DFT results

With CCSD(T)//ωB97X-D3(BJ), we obtain for the vapor-phase ligand metathesis of HfI4 with AlH(CH3)2 giving HfHI3 and Al(CH3)2I (remark: not checked against measurements) a H(products) − H(reactants) at 298 K of 33.7 kJ mol⁻¹.

With RPBE//rev-vdW-DF2, we obtain for NHNH* → NHN* + H* on Rh(211) (remark: not checked against measurements) a ΔEr (each adsorbed species calculated separately) of -0.30 eV.